Compound & System & Method & Remark & Result \\
\hline
O vacancy with added H near the amorphous HfO$_{2}$/amorphous Al$_{2}$O$_{3}$ interface & 0.9 Å into the a-Al$_{2}$O$_{3}$ from interface 1 & r2SCAN & one site in one model; the passivant doesn't stay bonded at the defect; a nearby site is lower; a lower state of another sort isn't counted; includes a wider rearrangement of the stack; its depth differs with its charge; the same calculation in HSE06 missed its lab check & defect level (+3/+1) above E$_{V}$ of a-HfO$_{2}$ 1.62 eV \\
O vacancy decorated with 2 H atoms near the amorphous HfO$_{2}$/amorphous SiO$_{2}$ interface & 2.7 Å into the a-HfO$_{2}$ from interface 1 & HSE06 & one site in one model; a metastable level; this method missed its lab check & defect level (+1/0) above E$_{V}$ of a-HfO$_{2}$ 2.72 eV \\